DFT results

La2Cu2SO3 (R-3m) by MACE-MPA-0 (machine-learned potential) (remark: doubtful: the cell and its end members may not have kept one structure) => energy of mixing ΔE_mix (reference states: LaCuO2 and LaCuS2, both in space group R-3m) 285.0 meV per atom